Simulation summary

At the RPBE//rev-vdW-DF2 level, the reaction (EtCp)* + O* → cyclo[C(CH2CH3)CCHCHCH]* + OH* on Ru(10-15) shows an E_a relative to separately adsorbed reactants of 1.69 eV.
According to r2SCAN+rVV10//rev-vdW-DF2, the surface reaction SiH4* + F* ⟶ SiH3* + HF* on the Mo(111) slab (remark: the same calculation in rev-vdW-DF2 missed its lab check; the barrier may be far too high, as the path may not begin at the reactant's lowest pose; probably too high; only an estimate, as no saddle converged) has an E_a relative to separately adsorbed reactants of 0.47 eV.